Computed values

Formula, Symmetry, Case, Theory, Remark, Result
tetragonal MgCd6ZnSe8, I-4m2, "neutral vacant Se site (Vac_Se) (next to 3 Cd and 1 Mg), 32-atom cell, from the pure elements", HSE, doubtful: it includes the strain energy of another functional's geometry, formation energy 3.21 eV
monoclinic Ir7NiSn3Ge, Cm, -, N12, -, density of states within about 0.4 eV of the Fermi level 0.629 states/eV per atom
NbMoRuC, P-6m2, -, PET-MAD-S 1.6 (machine-learned potential), -, lowest optical phonon at the zone centre (negative if imaginary) 52.84 cm⁻¹
monoclinic BaCuCoF6(100) surface, C2, 5.6 Å film, HISS, -, largest spin moment on one atom 2.638 μB